Computed values

formula; symmetry; theory; remark; result; experiment
trizirconium tetranitride (Zr₃N₄); Fd-3m; r²SCAN; -; "energy above hull 43 meV/atom; cohesive energy 6.94 eV/atom; density 5.74 g/cm³"; Zr3N4 (phase not stated): density = 5.9 g/cm³
C₃Hf₄; R-3m; r²SCAN; -; "colour CIELAB (L*) 72; colour CIELAB (a*) 1; colour CIELAB (b*) 0.00; colour CIELAB (C*) 1"; -
Al₃AuSr; I4mm; r²SCAN; -; volume 21.4 Å³/atom; -
La2Ni3Ir; R-3m; r²SCAN; -; "absorption of a small sphere in water (400 to 700 nm) 12 μm²/μm³; absorption of a small sphere in water (700 to 1350 nm) 3.6 μm²/μm³"; -
K₂Li₂NpSe₄; C2/m; r²SCAN+rVV10; -; "electron mass (along b) 2.2 m_e; electron mass (at 4° from a) 48 m_e"; -
Br₂I₄Rb₂U; C2/m; r²SCAN+U shifted to the HSE06 gap; -; "calculated onset above band gap 0.13 eV; onset of direct absorption at 10 per μm 4.17 eV; direct absorption at 589 nm 0.00 per μm; efficiency of an ideal solar cell 0.5 μm thick by direct absorption 7.0 %"; -
Co₂YZr; Amm2; r²SCAN + spin-orbit coupling; -; "magnetic anisotropy constant 0.25 MJ/m³; magnetic anisotropy energy 0.059 meV per magnetic atom"; -
α-VO(HPO₄)·2H₂O; -; r²SCAN+U+rVV10; -; "electrons per atom (filled shells, O 2p) 5.0; band centre from the valence band top (filled shells, O 2p) -4.39 eV"; -
ThCr2Si2-type Co₂S₂Tl; I4/mmm; r²SCAN; -; "field gradient Vzz (Tl) -1.08 ×10²¹ V/m²; field gradient's asymmetry (Tl) 0.00; field gradient Vzz (Co) 1.85 ×10²¹ V/m²; field gradient's asymmetry (Co) 0.00; quadrupole coupling size (Co) 18.7 MHz; highest NQR line (Co) 4.02 MHz"; -
Nb4Rh5Zn; P4/mmm; r²SCAN; -; "interband ε2 (3 eV) 18; interband ε2 (5 eV) 14"; -
BaCd₂; Imma; r²SCAN; -; volume 31.8 Å³/atom; -
CoPdSc₂; Fm-3m; r²SCAN; -; "colour CIELAB (L*) 74; colour CIELAB (a*) 4; colour CIELAB (b*) 6; colour CIELAB (C*) 8"; -
GaRuZr; P-62m; r²SCAN; -; "mean Bader basin volume (Zr) 13.6 Å³; mean Bader basin volume (Ru) 20.2 Å³; mean Bader basin volume (Ga) 15.6 Å³"; -
CrIr₃Na₄S₈; R-3m; r²SCAN shifted to the HSE06 gap; -; "refractive index at 589 nm (across c) 3.30; refractive index at 589 nm (along c) 2.75"; -
Cr₂MgMn₄O₁₂; C2; r²SCAN+U+rVV10 shifted to the HSE06 gap; -; "refractive index at long wavelengths 2.32; electronic permittivity 5.38; refractive index at 589 nm 2.47; birefringence at long wavelengths 0.402; birefringence at 589 nm 0.484; Abbe number 9.5"; -
BaGe₂Sr₂Zn₂; R-3m; r²SCAN+rVV10; -; "unscreened plasma energy of free electrons 1.75 eV; least unscreened plasma energy over polarisations 1.51 eV; lowest plasmon 10.63 eV; sunlight absorbed by an opaque piece 56 %; daylight through a 10 nm film 30 %; width of hyperbolic range 0.00 eV"; -
Pd5Pt2Al; Pbam; r²SCAN; -; "nearest neighbours (Pd–Al) 2.68 Å; nearest neighbours (Pd–Pt) 2.70 Å"; -
Sr3Mn2O6; R-3c; r²SCAN+U; -; "electron density of states mass 11 m_e; effective density of conduction states at 300 K 9.2e+20 per cm³; distance to the next conduction band of its spin 0.00 eV; distance to the conduction bottom of the other spin 0.42 eV; hole mass 4.4 m_e; hole density of states mass 7.1 m_e"; -
RbCuF5; P4/mmm; r²SCAN; -; "hole mass (in the ab plane) 31 m_e; hole mass (along c) 0.20 m_e"; -
AsHf₄Si; P4/mcc; r²SCAN; -; "mean Bader basin volume (Hf) 17.8 Å³; mean Bader basin volume (Si) 20.5 Å³; mean Bader basin volume (As) 20.9 Å³"; -
I₄LiRbSr; P2₁/m; r²SCAN+rVV10; -; "mean Bader charge (Rb) 0.85 e; mean Bader charge (Li) 0.88 e; mean Bader charge (Sr) 1.57 e; mean Bader charge (I) -0.82 e"; -
kesterite Ag₂Se₄SiZn; -; r²SCAN; -; "bulk over shear modulus 3.60; longitudinal sound speed 3.82 km/s; transverse sound speed 1.72 km/s; mean sound speed 1.94 km/s; Debye temperature 200 K; minimum lattice thermal conductivity 0.48 W/(m K)"; -
GaPd₃Sr₂; P6₃/mmc; r²SCAN; -; "wavelength (dip in reflectance) 510 nm; reflectance (dip in reflectance) 45 %"; -
CdNdOP; R-3m; HSE; 4f levels left out; calculated band gap 1.93 eV; -